Calculated properties

| compound | symmetry | case | method | remark | result |
|---|---|---|---|---|---|
| ordered In0.5Al0.5P | P-4m2 | Au substituting for In | HSE06 | spin-orbit coupling matters here, and is left out; less sure for a partly filled d or f shell | transition level above valence band (+1/0) 0.23 eV; transition level below conduction band (+1/0) 2.04 eV; transition level above valence band (0/-1) 0.62 eV; transition level below conduction band (0/-1) 1.65 eV; transition level above valence band (-1/-2) 1.23 eV; transition level below conduction band (-1/-2) 1.03 eV |
| alpha-Al2O3 | R-3c | Pt on Al's site, net spin 2 μB at charge -1 and 1 μB at charge -2 | HISS | one charge is never the lowest (negative U); this method missed its lab check | transition level above valence band (-1/-2) 6.85 eV; transition level below conduction band (-1/-2) 2.60 eV |
| Y on Mo's site beside a vacancy of Se in free-standing monolayer 2H-MoSe2 | - | - | r²SCAN+rVV10 with spin–orbit coupling | such values missed their lab check | transition level above valence band (+1/0) -0.22 eV; transition level below conduction band (+1/0) 1.68 eV; transition level relative to the vacuum level (+1/0) -5.70 eV; transition level above valence band (0/-1) 0.63 eV; transition level below conduction band (0/-1) 0.83 eV; transition level relative to the vacuum level (0/-1) -4.85 eV |
| an extra Zn atom in hydrogenated amorphous silicon, with 10% H | - | mean over cells' lowest sites | DD-PBE0 on r²SCAN geometries | not checked against measurements; a learned potential made the glass; charge or spin leaves the guest in some cells; an electronic state is unsure; a charge between them is left out, as it didn't stay on the guest | transition level above valence band (+2/0) 0.28 eV |
| Si on Se's site in free-standing monolayer 1T-HfSe2 | - | - | r²SCAN+rVV10 with spin–orbit coupling | depends on the cell's size; such values missed their lab check | transition level above valence band (0/-1) 0.48 eV; transition level below conduction band (0/-1) 0.31 eV; transition level relative to the vacuum level (0/-1) -5.24 eV |
| α-quartz germania | - | Y substituting for Ge, net spin 1 μB at charge 0 and 0 μB at charge -1 | HISS | the same atoms are lower as another defect; this method missed its lab check | transition level above valence band (0/-1) 2.51 eV; transition level below conduction band (0/-1) 4.40 eV |
| zinc telluride (ZnTe) | - | Cl substituting for Te, net spin 1 μB at charge 0 and 0 μB at charge -1 | r2SCAN | one charge is never the lowest (negative U); this method missed its lab check | transition level above valence band (0/-1) 0.93 eV; transition level below conduction band (0/-1) 0.87 eV |
| beta-gallium(III) oxide | - | Cl substituting for O adjacent to Mg substituting for Ga, in its lowest form at each charge | DD-r²SCAN | not checked against measurements | transition level above valence band (+1/0) 1.25 eV; pressure coefficient of the transition level's height above the valence band (+1/0) -10 meV/GPa; pressure coefficient of the transition level's depth below the conduction band (+1/0) 55 meV/GPa |
| germanium (Ge) | - | P substitutional adjacent to a Sb substitutional, net spin 1 μB at charge +1 and 0 μB at charge 0 | HSE06 | one charge is never the lowest (negative U); it has rearranged away from the named sites; the pair isn't bound at some charges | transition level above valence band (+1/0) 0.31 eV; transition level below conduction band (+1/0) 0.48 eV |
| β-Si3N4 | P63/m | Hf on Si's site next to P on Si's site, in its lowest form at each charge | r2SCAN | its two charges lie on unlike sites or axes; not checked against measurements | transition level above valence band (-1/-3) 3.90 eV; pressure coefficient of the transition level's height above the valence band (-1/-3) 7 meV/GPa; pressure coefficient of the transition level's depth below the conduction band (-1/-3) 7 meV/GPa |
| monoclinic zirconium dioxide | P2_1/c | Ca substituting for Zr adjacent to Cl substituting for O, in its lowest form at each charge | HSE06 | not checked against measurements | transition level above valence band (-1/-2) 5.09 eV; pressure coefficient of the transition level's height above the valence band (-1/-2) 13 meV/GPa; pressure coefficient of the transition level's depth below the conduction band (-1/-2) -17 meV/GPa |
| ordered In0.25Al0.75P | P-43m | Pt interstitial defect, an ordered alloy | HSE06 | a lower state may be missing; spin-orbit coupling matters here, and is left out; less sure for a partly filled d or f shell; a charge may not be stable; the host's gap may be too narrow; this method missed its lab check | transition level above valence band (+2/+1) 0.08 eV; transition level below conduction band (+2/+1) 2.32 eV |